ordered GaAs0.4Sb0.6 (R-3m), on the lattice of In5As2Sb3 by HSE12 -> computed band gap E_g 0.0 eV
MgHg3SeSTe2 (Pm) by r2SCAN -> atomic volume 31 Å³ per atom
Mg2Pb2SSe3 (P3m1) by rVV10 -> atomic volume 32 Å³ per atom
Sr2Ni3 (P-3m1) by OFR2 -> computed band gap E_g 0.0 eV
CaMg2P2O8 (R-3) by HSE06 -> computed band gap E_g 7.4 eV
Mg4CdS5 (I-4m2) by r2SCAN -> bulk modulus 61 GPa
barium manganese phosphide (BaMn2P2) (P-3m1) by r2SCAN (remark: doubtful: it relaxed to a cell whose proportions differ from the given one's by over 8%) -> softest optical mode frequency at q = 0 (negative if unstable) 93.98 cm⁻¹
Li2BaAsP (I4mm) by PBEsol -> formation energy per atom -0.9 eV/atom